Calculated properties

## ScInZnSe3 [Cmcm, #63]
r2SCANh results
V/N: 24.9 Å^3/atom